DFT results

Co(CO)2 adsorbed on the Si-terminated CoSi2(111) surface pre-covered by 2.7 Co nm⁻² (supercell area of 1.12 nm²) was studied in rev-vdW-DF2 (remark: the program warned about an electronic state), where its nearest-neighbor distance from adsorbate Co to surface Co equals 2.40 Å, its shortest adsorbate-to-substrate Co–Si bond distance equals 2.51 Å, its shortest adsorbate-to-substrate C–Co bond distance equals 1.95 Å, its length of the longest Co-C bond within the adsorbed species equals 1.86 Å and its length of the longest C-O bond within the adsorbed species equals 1.17 Å.